DFT results

Q: What does PBEsol give for AGS (space group R3̄m)?
A: The density is 5.87 g cm⁻³, the signed distance to the hull of all other phases (positive above) is 136 meV atom⁻¹ and the electronic DOS g(EF) is 0.14 per eV per atom.
Experimentally, AgGaS2 (chalcopyrite, I-42d) has a density of 4.7 g/cm³ (298 K).